Q: What does B2GP-PLYP-D3(BJ)//ωB97X-D3(BJ) give for the gas-phase dissociative electron attachment e⁻ + Ta(OH) → Ta⁻ + OH (remark: not checked against measurements; spin-contaminated; an atom's spin-orbit lowering may be too small)?
A: The 0 K thermochemical limit for the reaction is 4.90 eV.

Task: estimate the rev-vdW-DF2 result for epitaxial Co strained to the in-plane lattice of Mo(100) (remark: the same calculation in r2SCAN+rVV10 missed its lab check on wetting).
Answer: energy cost per film atom of growing monolayer 1 from strain-free bulk metal (negative when wetting is favoured) -0.30 eV, formation energy per atom of monolayer 2 relative to the unstrained bulk metal 0.28 eV, formation energy per atom of monolayer 3 relative to the unstrained bulk metal 0.23 eV, Δγ for the first monolayer, bulk-metal reference -0.49 J m-2, cohesive energy per atom of the first monolayer on the substrate, including film–substrate bonding, vs. free atoms (positive = bound) 5.47 eV and ΔE_bury per atom (first ML beneath one substrate layer) 0.59 eV

Q: What does DFT-r2SCAN give for SnO2 (P42/mnm) with H on 3.12% of the O sites (1.7×10²¹ cm⁻³) (periodic array of neutral dopants, at the undoped r2SCAN lattice, no spin-orbit coupling) (remark: not checked against measurements)?
A: The E_F − E_C (rigid-band approximation, undoped host at the same electron concentration) is 1.580 eV and the DOS at the Fermi level in the rigid-band approximation (undoped host, same electron density) is 2.3e+21 per eV per cm³.

Q: What does rev-vdW-DF2 with HSE06 band edges give for a nitrogen interstitial defect in ZnSe (with the pure elements as reservoirs) (remark: a lower state may be missing; not checked against measurements)?
A: The defect formation energy E^f for a mid-gap Fermi level is 3.64 eV and the equilibrium charge state for a mid-gap Fermi level is 0.00 e.

Q: What does rev-vdW-DF2 give for an ordered monolayer of the phosphonic acid C12H11O3P (R-PO(OH)2 → RPO3H* + H*, R = biphenyl-4-yl, H* on a surface anion) on bare α-Al2O3(0001) slab (2.56 molecules per nm², 1 per cell) (remark: protons moved, so the layer isn't quite the equation's product; includes a rearrangement of the surface)?
A: The average number of bonds to the surface is 3 per molecule and the avg. bond length, adsorbate O to substrate Al is 1.82 Å.

Task: estimate the DFT-r2SCAN result for lithium incorporated on the gallium sublattice neighboring tin incorporated on the gallium sublattice in GaN (charge 0, C1 symmetry, local vibrational mode: the highest of 5, mostly of atoms other than the defect's Li, in a phonon gap).
Answer: normalized kinetic energy distribution (KED) weight in the mode for a neighboring N atom 1.98 Å away from the defect's Li 0.29, normalized kinetic energy distribution (KED) weight in the mode for a neighboring N atom 1.99 Å away from the defect's Li 0.28 and normalized kinetic energy distribution (KED) weight in the mode for a neighboring N atom 1.97 Å away from the defect's Li 0.20

Q: What does HSE06 on r2SCAN geometries give for a Zn atom (bonded to 4 O; 3.68 Å from the defect) at an O vacancy (charge +2; the missing O was bonded to 4 In; nearest metals In at 1.8 Å, In at 2.2 Å, In at 2.2 Å, In at 2.8 Å and In at 3.6 Å) in non-crystalline In–Ga–Zn oxide with [In]:[Ga]:[Zn] = 5:1:6 (remark: such values missed their lab check; a learned potential made the glass; includes a lasting rearrangement of the glass)?
A: The zinc-67 quadrupolar coupling C_Q is 22.4 MHz.

Task: estimate the DD-RSH-CAM result for interstitial F in WO3 in P21/c (remark: the guest may have taken a host atom's site).
Answer: nearest-neighbour distance d_NN of F (neighbour: W), charge +3 2.05 Å

Task: estimate the ωB97X-D3(BJ) result for the product complex of the gas-phase ligand exchange RhF6 + AlCl3 → RhClF5 + AlCl2F (quartet).
Answer: Al–F separation for the bond created by the reaction 1.64 Å and Mayer bond index of the Al-F bond that the reaction creates 1.17

Q: What does DD-RSH-CAM give for chromium incorporated on the aluminum sublattice in ordered Sc0.125Al0.875N in No. 8 (an ordered alloy, on the 2a site with 4 N neighbours at a mean 1.91 Å) (remark: this method missed its lab check)?
A: The minimum stable charge state is -2 e.

Task: estimate the ωB97M-V with measured sublimation enthalpies result for the reaction RuCl4(g) + 4 Al(CH3)3(g) → Ru(s) + 4 Al(CH3)2Cl(g) + 4 CH3(g) (remark: this method missed its lab check).
Answer: reaction enthalpy at 298 K -0.88 eV

Task: estimate the DFT-PBEsol result for a rutile TiO2 supercell (16 formula units) containing 1 oxygen vacancy and 2 Al substituting for Ti (lowest arrangement found, (101) film strained 50% of the way to the lattice of SnO2, space group P1, the ideal rutile cell's axes) (remark: the same calculation in PBEsol on the r2SCAN+rVV10 structure missed its lab check; the rutile cell can't hold a distortion that may lower it; for one orientation of the dopants).
Answer: ε_∞ along a 5.89, optical dielectric constant along the b axis 5.89 and electronic (ion-clamped) permittivity along c 7.30